Computed values

With r2SCAN, we obtain for the Sb impurity occupying Si site 1 in layer 2 of an amorphous Ti0.50(Si,Ge)0.50 contact to Si0.5Ge0.5 (3 Ge and 1 Si neighbors, wide sample 1) a volume expansion caused by the dopant of 7.39 Å^3, an E_res after dopant removal of 0.00061 eV and a magnitude of the residual volume change after removing the dopant of 0.014 Å^3.

With r2SCAN, we obtain for an amorphous Ti0.50(Si,Ge)0.50 contact to Si0.5Ge0.5 (sample 3) with one Ge atom in the film (site 3, coordinated to 5 Ti and 2 Ge) replaced by B a volume expansion caused by the dopant of -0.653 Å^3, an E_res after dopant removal of -0.0015 eV and a magnitude of the residual volume change after removing the dopant of 1.0 Å^3.

Calculations on a-Ti0.50Si0.50/Si contact sample #17 with Si-site B in the film (site #10, neighbors 6 × Ti, 1 × Si) with r2SCAN yield a volume expansion caused by the dopant of -7.74 Å^3, an E_res after dopant removal of 0.00042 eV and a magnitude of the residual volume change after removing the dopant of 0.062 Å^3.

Calculations on P substituting for Ge in plane 3 of the Si0.5Ge0.5/amorphous Ti0.50(Si,Ge)0.50 interface (site 4, coordinated by 4 Si, sample 2) with r2SCAN yield a volume expansion caused by the dopant of -0.0602 Å^3, an E_res after dopant removal of 0.00059 eV and a magnitude of the residual volume change after removing the dopant of 0.12 Å^3.

With r2SCAN, we obtain for silicon contacted by amorphous Co0.50Si0.50 (sample 4) with Sb in place of Si at site 1 of plane 2 (4 neighboring Si atoms) a volume expansion caused by the dopant of 7.54 Å^3, an E_res after dopant removal of -0.022 eV and a magnitude of the residual volume change after removing the dopant of 0.62 Å^3.

Calculations on the amorphous Ti0.50(Si,Ge)0.50 contact to Si0.5Ge0.5 with Ge replaced by Ga in the film (sample 17, site 10, neighbours: 8 Ti) with r2SCAN yield a volume expansion caused by the dopant of 0.0589 Å^3, an E_res after dopant removal of 0.00072 eV and a magnitude of the residual volume change after removing the dopant of 0.035 Å^3.

With r2SCAN, we obtain for S substituting for Ge in an amorphous Ti0.62(Si,Ge)0.38 contact film on Si0.5Ge0.5 (sample 1, site 10, 8 Ti and 1 Si neighbors) a volume expansion caused by the dopant of -3.37 Å^3, an E_res after dopant removal of 0.00064 eV and a magnitude of the residual volume change after removing the dopant of 0.0044 Å^3.

Calculations on the in-film Se-on-Si substitution with 2 Ti and 4 Si neighbours at the a-Ti0.50Si0.50-on-Si contact (site 1, wide sample 2) with r2SCAN yield a volume expansion caused by the dopant of -1.08 Å^3, an E_res after dopant removal of -0.00015 eV and a magnitude of the residual volume change after removing the dopant of 0.14 Å^3.

Calculations on the antimony dopant at void site 2, surrounded by 3 Ti and 6 Si atoms, in an amorphous Ti0.50Si0.50 contact layer on silicon (wide sample 7) with r2SCAN yield a volume expansion caused by the dopant of 22.9 Å^3, an E_res after dopant removal of 0.0018 eV and a magnitude of the residual volume change after removing the dopant of 0.29 Å^3.

Calculations on silicon contacted by amorphous Ni0.50Si0.50 (sample 1) with Sb in place of Si at site 1 of plane 4 (4 neighboring Si atoms) with r2SCAN yield a volume expansion caused by the dopant of 7.24 Å^3, an E_res after dopant removal of 0.0014 eV and a magnitude of the residual volume change after removing the dopant of 0.067 Å^3.

With r2SCAN, we obtain for silicon contacted by amorphous Y0.33Si0.67 (sample 2) with Sb in place of Si at site 1 of plane 2 (4 neighboring Si atoms) a volume expansion caused by the dopant of 8.95 Å^3, an E_res after dopant removal of 0.00029 eV and a magnitude of the residual volume change after removing the dopant of 0.15 Å^3.

Calculations on the in-film S-on-Si substitution with 7 Ti and 2 Si neighbours at the a-Ti0.50Si0.50-on-Si contact (site 6, wide sample 3) with r2SCAN yield a volume expansion caused by the dopant of 2.87 Å^3, an E_res after dopant removal of 0.0016 eV and a magnitude of the residual volume change after removing the dopant of 0.074 Å^3.